- Ca-doped wurtzite Al0.67Sc0.33N with 6.25% cation substitution and compensating N vacancies on 2.08% of N sites, stress-free, one quasi-random Al29Sc16Ca3N47 cell, uniform polarization reversal through the layered hexagonal structure: HSE06 on r2SCAN+rVV10 geometries calculated band-gap energy (at the transition state) 1.9 eV
- Al0.83Sc0.17N:La (8.33 cat%), layered hexagonal structure with the layers fixed flat, stress-free, one quasi-random Al36Sc8La4N48 cell: r²SCAN (remark: the same calculation in HSE06 missed its lab check) calculated band-gap energy (counting any defect levels) 2.0 eV
- rock salt AlN with Gd on 16.7% of the cation sites, stress-free, one quasi-random Al40Gd8N48 cell: GGA-PBEsol (remark: the same calculation in HSE06 missed its lab check; 4f levels left out) calculated band-gap energy (counting any defect levels) 1.8 eV
- La/Nb-codoped ZrO2 in the antipolar Pbca phase, 3.12 cation% La and 3.12 cation% Nb, stress-free, one quasi-random Zr30LaNbO64 cell: HSE06 on r2SCAN+rVV10 geometries (remark: not checked against measurements) calculated band-gap energy (counting any defect levels) 4.7 eV
- AlN:Gd (16.7 cat%), layered hexagonal structure with the layers fixed flat, clamped to the wurtzite phase's (0001) plane at -1% biaxial strain, one quasi-random Al40Gd8N48 cell: HSE06 on r2SCAN+rVV10 geometries (remark: this method missed its lab check; 4f levels left out) calculated band-gap energy (counting any defect levels) 3.4 eV
- Y-doped tetragonal (P42/nmc) HfO2 with Y on 6.25% of cation sites and compensating vacancies on 1.56% of O sites, clamped to the polar phase's (001) plane at -3% biaxial strain, in its own lowest orientation, one quasi-random Hf30Y2O63 cell: GGA-PBEsol (remark: not checked against measurements) calculated band-gap energy (counting any defect levels) 4.1 eV
- wurtzite Al0.75Sc0.25N with In on 2.08% of the cation sites, stress-free, one quasi-random Al35Sc12InN48 cell, uniform polarization reversal through the layered hexagonal structure: HSE06 on r2SCAN+rVV10 geometries calculated band-gap energy (at the transition state) 3.2 eV
- 1L-SnS2 on polar 1L-Ga2S3 (α-In2Se3 type), 1×1 on 1×1 cells, the polar layer strained to fit, the polar layer's dipole towards SnS2, which lies on its fourfold side: r2SCAN+rVV10 (remark: not checked against measurements) calculated band-gap energy 0.6 eV
- Sc-substituted GaN in the zinc blende structure, with a Sc cation site fraction of 16.7%, stress-free, one quasi-random Ga40Sc8N48 cell: LDA (remark: the same calculation in HSE06 missed its lab check) calculated band-gap energy (counting any defect levels) 2.4 eV
- polar orthorhombic (Pca21) HfO2 with Tm on 12.5% of the cation sites and compensating vacancies on 3.12% of the O sites, stress-free, one quasi-random Hf28Tm4O62 cell: HSE (remark: not checked against measurements; 4f levels left out) calculated band-gap energy (counting any defect levels) 5.4 eV
- polar orthorhombic (Pca21) ZrO2 with Mg on 3.12% of the cation sites and compensating vacancies on 1.56% of the O sites, (001) film at 0% biaxial strain, one quasi-random Zr31MgO63 cell: r2SCAN+rVV10 (remark: not checked against measurements) calculated band-gap energy (counting any defect levels) 4.0 eV
- monoclinic HfO2 (P21/c), clamped to the polar phase's (101) plane at -1% biaxial strain, in its own lowest orientation: GGA-PBEsol (remark: not checked against measurements; the monoclinic phase is strongly distorted) calculated band-gap energy 4.6 eV
- SrTiO3 perovskite, (110) film at -2% biaxial strain, space group Imm2: DD-PBE0 on r2SCAN+rVV10 geometries (remark: not checked against measurements) calculated band-gap energy 3.4 eV
- polar orthorhombic (Pca21) HfO2 with Sr on 3.12% of the cation sites and compensating vacancies on 1.56% of the O sites, clamped to the polar phase's (111) plane at -2% biaxial strain, in its own lowest orientation, one quasi-random Hf31SrO63 cell: HSE06 on r2SCAN+rVV10 geometries (remark: not checked against measurements) calculated band-gap energy (counting any defect levels) 5.3 eV
- 180° (110) domain wall of tetragonal PbTiO3, at -1% biaxial strain across the polar axis: r2SCAN+rVV10 (remark: not checked against measurements) calculated band-gap energy (of a single domain, on the supercell's k-mesh) 2.1 eV, calculated band-gap energy (with the walls, on the supercell's k-mesh) 2.1 eV, ΔE_VBM relative to a single domain -0.04 eV, conduction band edge energy referenced to the single-domain conduction band edge -0.02 eV
- TiO2:Al,Ta (α-PbO2 type, 1 Al_Ti + 1 Ta_Ti per 16 f.u.), lowest arrangement found, stress-free, space group P1: HSE06 on r2SCAN+rVV10 geometries (remark: not checked against measurements; the α-PbO2-type cell's phonons weren't tested) calculated band-gap energy 4.2 eV
- wurtzite Al0.67Sc0.33N with B on 8.33% of the cation sites, stress-free, one quasi-random Al28Sc16B4N48 cell: GGA-PBEsol (remark: the same calculation in HSE06 missed its lab check) calculated band-gap energy (counting any defect levels) 2.4 eV
- Mn:HfO2 in the antipolar Pbca phase, 9.38 cation% Mn, with compensating V_O on 4.69% of O sites, stress-free, one quasi-random Hf29Mn3O61 cell: HSE06 on r2SCAN+rVV10 geometries (remark: not checked against measurements) calculated band-gap energy (counting any defect levels) 3.6 eV
- a parallel bilayer of PtS2 on GaS in AbbA CaB stacking, sites lettered from the bottom, anions in capitals, strained to a common lattice: rev-vdW-DF2 with spin-orbit coupling (remark: not checked against measurements) calculated band-gap energy 1.4 eV
- Lu/Nb co-doped tetragonal HfO2 (P42/nmc) with 6.25% Lu and 6.25% Nb on the cation sites, stress-free, one quasi-random Hf28Lu2Nb2O64 cell: r2SCAN+rVV10 (remark: not checked against measurements; the tetragonal cell is distorted, and is tetragonal only on average) calculated band-gap energy (counting any defect levels) 3.7 eV
- Sr-doped tetragonal (P42/nmc) ZrO2 with Sr on 3.12% of cation sites and compensating vacancies on 1.56% of O sites, clamped to the polar phase's (111) plane at +3% biaxial strain, in its own lowest orientation, one quasi-random Zr31SrO63 cell: HSE06 on r2SCAN+rVV10 geometries (remark: not checked against measurements; the tetragonal cell is distorted, and is tetragonal only on average) calculated band-gap energy (counting any defect levels) 5.3 eV
- rock salt ZnO with Ca on 4.17% of the cation sites, stress-free, one quasi-random Zn46Ca2O48 cell: HSE06 on r2SCAN+rVV10 geometries (remark: this method missed its lab check) calculated band-gap energy (counting any defect levels) 2.9 eV
- tetragonal (P42/nmc) Hf0.5Zr0.5O2 with Y on 12.5% of the cation sites, Ti on 6.25% of the cation sites and compensating vacancies on 3.12% of the O sites, stress-free, one quasi-random Hf13Zr13Y4Ti2O62 cell: r2SCAN+rVV10 (remark: not checked against measurements; the tetragonal cell is distorted, and is tetragonal only on average) calculated band-gap energy (counting any defect levels) 3.8 eV
- polar orthorhombic (Pca21) ZrO2 with La on 12.5% of the cation sites and F on 6.25% of the anion sites, stress-free, one quasi-random Zr28La4O60F4 cell, uniform polarization reversal through the tetragonal structure: HSE06 on r2SCAN+rVV10 geometries calculated band-gap energy (at the transition state) 5.6 eV
- Sr-substituted ZnO in the zinc blende structure, with a Sr cation site fraction of 4.17%, stress-free, one quasi-random Zn46Sr2O48 cell: HSE06 on r2SCAN+rVV10 geometries (remark: this method missed its lab check) calculated band-gap energy (counting any defect levels) 2.5 eV
- CaTiO3 perovskite, (001) film clamped to the lattice of SrRuO3, space group Pmn21: HSE06 on r2SCAN+rVV10 geometries (remark: not checked against measurements) calculated band-gap energy 4.3 eV
- Al0.67Sc0.33N (wurtzite), Ga content 8.33% of cation sites, (0001) film at 0% biaxial strain, one quasi-random Al28Sc16Ga4N48 cell, lowest unconstrained path found for polarization reversal in 48 formula units: HSE06 on r2SCAN+rVV10 geometries calculated band-gap energy (at the transition state) 4.2 eV
- Ga0.75Sc0.25N (wurtzite), Lu content 2.08% of cation sites, stress-free, one quasi-random Ga35Sc12LuN48 cell: HSE (remark: this method missed its lab check) calculated band-gap energy (counting any defect levels) 3.6 eV
- Fe:Hf0.5Zr0.5O2 in the antipolar Pbca phase, 12.5 cation% Fe, with compensating V_O on 3.12% of O sites, stress-free, one quasi-random Hf14Zr14Fe4O62 cell: HSE06 on r2SCAN+rVV10 geometries (remark: not checked against measurements) calculated band-gap energy (counting any defect levels) 3.9 eV
- tetragonal (P42/nmc) ZrO2 with Si on 6.25% of the cation sites and Ti on 6.25% of the cation sites, stress-free, one quasi-random Zr28Si2Ti2O64 cell: GGA-PBEsol (remark: not checked against measurements; the tetragonal cell is distorted, and is tetragonal only on average) calculated band-gap energy (counting any defect levels) 2.9 eV
- rutile TiO2 with 2 Sn for Ti in 8 formula units, one quasi-random cell, stress-free, space group P1: DD-PBE0 on r2SCAN+rVV10 geometries (remark: not checked against measurements) calculated band-gap energy 3.3 eV
- Mg-doped tetragonal (P42/nmc) HfO2 with Mg on 3.12% of cation sites and compensating vacancies on 1.56% of O sites, clamped to the polar phase's (111) plane at -3% biaxial strain, in its own lowest orientation, one quasi-random Hf31MgO63 cell: HSE06 on r2SCAN+rVV10 geometries (remark: not checked against measurements; the tetragonal cell is distorted, and is tetragonal only on average) calculated band-gap energy (counting any defect levels) 5.4 eV